[B3LYP] Cl6CrMgRb in P312, spins antiparallel between neighbouring (10-11) planes: calculated bandgap energy = 4.5 eV
[PBEsol] Br4CdTi2 in C2/m: calculated bandgap energy = 0.0 eV
[HSE06] Ta2Si in I4/mcm, +0.8% uniaxial strain along [100]: calculated bandgap energy = 0.0 eV [expt.: unstrained Ta2Si (I4/mcm): band gap 0 eV (metallic, no gap)]
[HISS] MgVN2 in R-3m, spins ferromagnetic (remark: doubtful): calculated bandgap energy = 1.4 eV